Simulation summary

Ge_i in a-SiOCN:H (11% H), q = +1, midgap Fermi level, mean over the most stable site in each supercell
functional: HSE06 on r2SCAN geometries
remark: not checked against measurements; the glass is a bond-switching model
E_sol (ref. free Ge atom): -1.06 eV